First-principles data

Co7 Fe1 [P4/mmm, tetragonal] / DFT-PBE / mean density of states in a window of roughly ±0.2 eV centred on EF 1.068 states/eV per atom / spin polarisation in the vicinity of the Fermi level -69.51 % / largest on-site spin moment 2.565 μ_B
Fe [Fm-3m, cubic] / DFT-PBE (remark: doubtful) / theoretical E_gap 0.00 eV [experiment: Fe (Im-3m): band gap = 0 eV (a metal, no gap)]